Simulation summary

Compound; Space group; Case; Theory; Atomic volume [Å^3/atom]
BeTe; F-43m; -1.2% uniaxial strain along [110]; GGA-PBEsol; 21.9
CrPd; #123; -; PET-OMat-S (machine-learned potential); 13.5